Simulation summary

At the DLPNO-CCSD(T)/CBS//B3LYP-D4 plus ωB97M-V/SMD solvation level, the hydrolysis of the Si–F bond in Si(SiH3)3–F (a cluster model of halogen-etched silicon) in aqueous solution (associative mechanism, in pure water, 2 extra water molecules treated explicitly) (remark: this method missed its lab check; the change with temperature is unreliable) shows a log10 of the Eyring rate constant per bond (s⁻¹) in pure water at 80 °C of -3.5 and a log10 of the Eyring rate constant per bond (s⁻¹) in pure water at 160 °C of -2.2.